Calculations on MgAu4P2 (No. 136) with HSE06 (remark: doubtful: it includes the strain energy of another functional's geometry) yield a formation energy from the elements of 0.0 eV/atom. With HSE06, we obtain for LaPb2 (No. 65) (remark: doubtful: it includes the strain energy of another functional's geometry) a formation energy from the elements of -0.6 eV/atom. Measurements on LaPb2 (phase not stated) find a formation enthalpy of -180.8 kJ/mol, or -0.6246 eV/atom (direct isoperibol calorimetry). Calculations on CoGeO2 (No. 8) with r2SCAN+rVV10 (remark: not the ground state) yield a formation energy from the elements of -1.2 eV/atom. With WC, we obtain for SrCu (No. 194) a formation energy from the elements of -0.1 eV/atom. Calculations on Pt3Cu2Zn3 (No. 71) with SevenNet-l3i5 (machine-learned potential) yield a formation energy from the elements of -0.4 eV/atom. Calculations on AgInSe2 (No. 166) with r2SCAN yield a formation energy from the elements of -0.5 eV/atom. Measurements on AgInSe2 (I-42d) find a formation enthalpy of -0.6265 eV/atom. With PBEsol, we obtain for CrMn2Ir (No. 225) (remark: doubtful) a formation energy from the elements of 0.0 eV/atom. Calculations on In4SnSb2Se (No. 39) with r2SCAN yield a formation energy from the elements of -0.3 eV/atom. With PBEsol, we obtain for BaHgSb2 (No. 129) a formation energy from the elements of -0.6 eV/atom. Calculations on PdNi2Cd (No. 123) with PET-OMat-S (machine-learned potential) yield a formation energy from the elements of 0.0 eV/atom. With MACE-MPA-0 (machine-learned potential), we obtain for LiRuS3 (No. 148) a formation energy from the elements of -0.5 eV/atom. Calculations on Mn5Fe2Ni7 (No. 123) with HSE06 (remark: doubtful: it includes the strain energy of another functional's geometry) yield a formation energy from the elements of -0.3 eV/atom. With WC, we obtain for double perovskite Ba2MgWO6 (No. 225) (remark: doubtful: it includes the strain energy of another functional's geometry) a formation energy from the elements of -2.8 eV/atom. With MS2, we obtain for MgZrO3 (No. 99) a formation energy from the elements of -3.0 eV/atom. With optB88-vdW, we obtain for SnBi3O7 (No. 20) (remark: doubtful: it includes the strain energy of another functional's geometry) a formation energy from the elements of -1.4 eV/atom. Calculations on MgCr2TaO6 (R3) with r2SCAN (remark: doubtful: the run may have ended in a false, metastable or unconverged electronic or spin state) yield a formation energy from the elements of -2.6 eV/atom. Calculations on AuAg5Sn6 (No. 164) with PET-OMat-S (machine-learned potential) yield a formation energy from the elements of 0.0 eV/atom. With r2SCAN+SOC, we obtain for Cu3AgAl3 (P1) (P1 order with 42% unlike pairs) (remark: doubtful: it includes the strain energy of another functional's geometry) a formation energy from the elements of -0.1 eV/atom. With r2SCAN+D3(BJ), we obtain for InBiSb2S3Te3 (Pm) a formation energy from the elements of -0.3 eV/atom. Calculations on C10H4I2N4S4 (No. 14) with TM (remark: doubtful: it includes the strain energy of another functional's geometry) yield a formation energy from the elements of 0.2 eV/atom. Calculations on ZrCuAl (No. 74) with PET-MAD-S 1.6 (machine-learned potential) yield a formation energy from the elements of -0.5 eV/atom. Calculations on InB6N4P3 (No. 44) with r2SCAN yield a formation energy from the elements of -0.3 eV/atom. With rMS-RPBEl, we obtain for PbMgYTaO6 (No. 216) a formation energy from the elements of -2.3 eV/atom. With vdW-DF2, we obtain for LaW2SiGeC (No. 99) a formation energy from the elements of -0.2 eV/atom. With r2SCAN, we obtain for CoInAlSe4 (No. 82) a formation energy from the elements of -0.7 eV/atom. With N12, we obtain for ZnAuAg3 (Cm) (Cm order with 56% unlike pairs) (remark: doubtful: it includes the strain energy of another functional's geometry) a formation energy from the elements of -0.1 eV/atom. Calculations on Au3NiSn3 (No. 148) with PET-OMat-S (machine-learned potential) yield a formation energy from the elements of -0.1 eV/atom. Calculations on TiV5C4 (No. 83) with PBEsol yield a formation energy from the elements of -0.5 eV/atom. Calculations on Y8AsP3Sb4 (No. 139) with MACE-MPA-0 (machine-learned potential) yield a formation energy from the elements of -1.3 eV/atom. With PBEsol, we obtain for Ti3Cu2Ga3 (No. 189) a formation energy from the elements of -0.3 eV/atom. Calculations on CsGeSbI6 (No. 162) with PBEsol yield a formation energy from the elements of -0.7 eV/atom. With PBEsol, we obtain for Ti3Te (No. 223) a formation energy from the elements of -0.4 eV/atom.